{"formula": "HfZrCO", "sg": "R3m, rhombohedral", "xc": "r²SCAN", "density of states within about 0.4 eV of the Fermi energy [states/eV per atom]": 0.278}
{"formula": "ScTaC2", "sg": "P63/mmc, hexagonal", "case": "neutral scandium antisite on the tantalum site (Sc_Ta), 32-site supercell", "xc": "PBEsol", "density of states within about 0.4 eV of the Fermi energy [states/eV per atom]": 0.218}
{"formula": "Ge6SiC", "sg": "P3m1, trigonal", "case": "indium replacing germanium (In_Ge) (site 3 of 6), 1 in every 24 substituted", "xc": "r²SCAN", "density of states within about 0.4 eV of the Fermi energy [states/eV per atom]": 0.118}
{"formula": "Nb4FeSi", "sg": "P4/mcc", "xc": "r2SCAN+rVV10", "density of states within about 0.4 eV of the Fermi energy [states/eV per atom]": 0.949}
{"formula": "TaTi3Si3Ge", "sg": "Pmm2", "case": "V substituting for Ti (site 1 of 3), 1 in 12", "xc": "r²SCAN", "density of states within about 0.4 eV of the Fermi energy [states/eV per atom]": 0.529}
{"formula": "TiNbSe2Te2", "sg": "Pm, monoclinic", "case": "phosphorus replacing selenium (P_Se) (next to 1 Nb and 2 Ti), 1 in every 8 substituted", "xc": "optB88-vdW", "density of states within about 0.4 eV of the Fermi energy [states/eV per atom]": 0.523}
{"formula": "HfTaSe3Te", "sg": "Pm", "case": "neutral Hf vacancy (next to 3 Se and 3 Te), 24-atom cell", "xc": "PBE+D3(BJ)", "density of states within about 0.4 eV of the Fermi energy [states/eV per atom]": 0.391}
{"formula": "Ag3Sn", "sg": "R-3m, rhombohedral", "xc": "PBEsol", "density of states within about 0.4 eV of the Fermi energy [states/eV per atom]": 0.309, "maximum zone-centre vibrational frequency of the computational cell [cm^-1]": 151.5}
{"formula": "rock salt ScN", "xc": "PBEsol", "density of states within about 0.4 eV of the Fermi energy [states/eV per atom]": 0.039}
{"formula": "SnReS4", "sg": "P-6m2, hexagonal", "xc": "r2SCAN+rVV10", "density of states within about 0.4 eV of the Fermi energy [states/eV per atom]": 0.310}
{"formula": "Sn2Si2S2TeSe5", "case": "sheet", "xc": "PBEsol", "density of states within about 0.4 eV of the Fermi energy [states/eV per atom]": 0.186, "alloy formation energy referenced to the corresponding SnSiSSe3 and SnSiSTe3 sheets [meV/atom]": 13.39}
{"formula": "Zr3Ta4C7", "sg": "C2/m, monoclinic", "case": "phosphorus replacing carbon (P_C) (next to 6 Ta), dopant: P, 7.14%", "xc": "LAK", "density of states within about 0.4 eV of the Fermi energy [states/eV per atom]": 0.269}
{"formula": "SrPtSi", "sg": "P213, cubic", "case": "calcium replacing strontium (Ca_Sr), dopant: Ca, 25%", "xc": "PW91", "density of states within about 0.4 eV of the Fermi energy [states/eV per atom]": 0.272}
{"formula": "TiNiSi2", "sg": "Pmmm, orthorhombic", "xc": "r²SCAN", "density of states within about 0.4 eV of the Fermi energy [states/eV per atom]": 0.471}
{"formula": "Zn2In2Se3S", "sg": "P4/mmm", "xc": "r2SCAN+rVV10", "density of states within about 0.4 eV of the Fermi energy [states/eV per atom]": 0.213}
{"formula": "ZnPb", "sg": "Pm-3m", "case": "Mg substituting for Zn, 1 in 16", "xc": "r²SCAN", "density of states within about 0.4 eV of the Fermi energy [states/eV per atom]": 0.442}
{"formula": "D019 WCo3", "sg": "P63/mmc", "xc": "PBEsol", "density of states within about 0.4 eV of the Fermi energy [states/eV per atom]": 0.818, "spin polarization P close to the Fermi level [%]": -5.19, "maximum spin magnetic moment on a single atom [μB]": 0.323}
{"formula": "Ba2CuO3", "sg": "Immm, orthorhombic", "xc": "PBEsol", "density of states within about 0.4 eV of the Fermi energy [states/eV per atom]": 0.126}
{"formula": "MoN", "sg": "P63/mmc", "xc": "LDA", "density of states within about 0.4 eV of the Fermi energy [states/eV per atom]": 0.449}
{"formula": "MoCu2Rh", "sg": "P-6m2", "xc": "PBE", "density of states within about 0.4 eV of the Fermi energy [states/eV per atom]": 0.833}
{"formula": "MgSc2Ga2", "sg": "P4/mbm, tetragonal", "case": "cadmium replacing gallium (Cd_Ga), dopant: Cd, 25%", "xc": "PBE", "density of states within about 0.4 eV of the Fermi energy [states/eV per atom]": 0.755}
{"formula": "GeSi9C2", "sg": "Pm", "case": "neutral Cu interstitial, 24-atom cell", "xc": "PBEsol", "density of states within about 0.4 eV of the Fermi energy [states/eV per atom]": 0.150}
{"formula": "Co3NiSi8", "sg": "Pm-3m, cubic", "case": "arsenic replacing silicon (As_Si), 1 in every 16 substituted", "xc": "r²SCAN", "density of states within about 0.4 eV of the Fermi energy [states/eV per atom]": 0.232}
{"formula": "CdCu3S4", "sg": "P3m1", "case": "neutral S vacancy (site 4 of 4), 32-atom cell", "xc": "PBEsol", "density of states within about 0.4 eV of the Fermi energy [states/eV per atom]": 0.562}
{"formula": "ZrAl2Ru3", "sg": "P-3m1, trigonal", "xc": "PBE", "density of states within about 0.4 eV of the Fermi energy [states/eV per atom]": 0.627, "energy of mixing ΔE_mix (reference states: ZrRu and AlRu, both in space group Pm-3m) [meV/atom]": -21.93}
{"formula": "GaAlNP", "sg": "Pmm2, orthorhombic", "case": "zinc replacing gallium (Zn_Ga), 1 in every 8 substituted", "xc": "r2SCAN+D3(BJ)-ATM", "density of states within about 0.4 eV of the Fermi energy [states/eV per atom]": 0.114}
{"formula": "Au2CdInSn", "sg": "P-6m2, hexagonal", "case": "silver replacing indium (Ag_In) (site 2 of 2), dopant: Ag, 25%", "xc": "PBE", "density of states within about 0.4 eV of the Fermi energy [states/eV per atom]": 0.385}
{"formula": "ordered In1.5Ga0.5NAs", "sg": "Pm, monoclinic", "xc": "PBE", "density of states within about 0.4 eV of the Fermi energy [states/eV per atom]": 0.125}
{"formula": "ZrCuSiAs", "sg": "P4/nmm, tetragonal", "case": "neutral arsenic vacancy (V_As), 32-site supercell", "xc": "PBE", "density of states within about 0.4 eV of the Fermi energy [states/eV per atom]": 0.236}
{"formula": "rock salt TiN", "sg": "Fm-3m, cubic", "xc": "rSCAN", "density of states within about 0.4 eV of the Fermi energy [states/eV per atom]": 0.409}
{"formula": "MnP-type PtSi", "case": "silver replacing platinum (Ag_Pt), dopant: Ag, 25%", "xc": "r2SCAN+SOC", "density of states within about 0.4 eV of the Fermi energy [states/eV per atom]": 0.293}
{"formula": "Ti3V2Si3", "sg": "P63/mcm, hexagonal", "xc": "PBE", "density of states within about 0.4 eV of the Fermi energy [states/eV per atom]": 0.681}